Compound  Functional  Remark  Grain boundary formation energy [J/m2]
asymmetric 52.2° grain boundary (3 -4 0)/(2 -11 10) (Σ75) in bcc Mo  PBEsol  not checked against measurements  1.98